DFT (r2SCAN) run on Zr2CCl2 [P-3m1], (0001) surface finished: WF = 4.3 eV
r2SCAN+rVV10 run on Ag1 Ir1 K4 Sn9 [#42] finished: E_form = -0.2 eV/atom
r2SCAN+rVV10 run on In4 Sb3 Se1 [#121], (111) face finished: E_surf = 0.4 J m-2
r2SCAN+rVV10 run on Br1 In15 Mn1 Se16 Te7 [#8] (remark: the magnetic order is undecided) finished: net magnetization = 0.1 μB per atom
hybrid DFT (HSE06) run on S4 V3 [#12] finished: theoretical direct band gap = 0.41 eV
r2SCAN+rVV10 run on GeS2 [P3221] finished: compression modulus = 5 GPa [measured: GeS2 (amorphous): bulk modulus = 13.5 GPa]
r2SCAN+rVV10 run on Ba3 Bi1 Li1 Te2 [#64] finished: net magnetization = 0.0 μB per atom
DFT (r2SCAN) run on La3 O12 Ru1 Sr3 Zn2 [#8] finished: volumetric mass density = 6.28 g/cm^3, signed distance to the hull of all other phases (positive above) = 18 meV atom⁻¹, cohesive energy (E_coh) = 5.61 eV/atom